At the transition-state theory on optB88-vdW//r2SCAN+rVV10 level, trimethoxy(propyl)silane adsorbed on a-SiO2 with a surface OH coverage of 4.1 per nm² (simulation cell cross-section 1.45 nm²) (remark: not checked against measurements; one patch of a glass that a learned potential made; the slab has a lower form) shows an Arrhenius activation energy of molecular desorption at 250 °C of 1.59 eV, a 150 °C rate constant for desorption as the intact molecule, as log10(k/s⁻¹) of 1.5, a 250 °C rate constant for desorption as the intact molecule, as log10(k/s⁻¹) of 5.2, a 350 °C rate constant for desorption as the intact molecule, as log10(k/s⁻¹) of 7.6 and a 450 °C rate constant for desorption as the intact molecule, as log10(k/s⁻¹) of 9.4.